Computed values

Crystal, Space group, System, Functional, Remark, Result
cubic Nb3Te, Pm-3n, "aluminum substitutional on niobium (Al_Nb), 1 in 24", GGA-PBEsol, -, density of states within about 0.4 eV of the Fermi level 0.558 states/eV per atom
A15 Ta3Au, Pm-3n, "Ag substituting for Ta, 1 in 24", r²SCAN, "doubtful: the average over energy may be far from the value at the Fermi level itself, and can even change the other way", density of states within about 0.4 eV of the Fermi level 0.919 states/eV per atom
trigonal PtTaSSe3, P3m1, "antimony substitutional on selenium (Sb_Se) (site 3 of 3), 1 in 12", MS1, -, density of states within about 0.4 eV of the Fermi level 0.453 states/eV per atom
Sc2Mn3Cd4, Fmmm, -, HSE, -, density of states within about 0.4 eV of the Fermi level 0.477 states/eV per atom; spin polarisation near the Fermi level -23.09 %; largest spin moment on one atom 4.324 μB
trigonal In2NiPt3La2, P3m1, "neutral indium vacancy (V_In) (next to 6 Pt), 32-atom cell", r²SCAN+rVV10, -, density of states within about 0.4 eV of the Fermi level 0.491 states/eV per atom
orthorhombic In2Au5Pd, Pbam, "neutral gold vacancy (V_Au) (site 3 of 3), 32-atom cell", GGA-PBEsol, -, density of states within about 0.4 eV of the Fermi level 0.364 states/eV per atom
cubic In2Au, Fm-3m, -, WC, doubtful, density of states within about 0.4 eV of the Fermi level 0.310 states/eV per atom
La2RhSe, R-3m, -, N12, -, density of states within about 0.4 eV of the Fermi level 0.598 states/eV per atom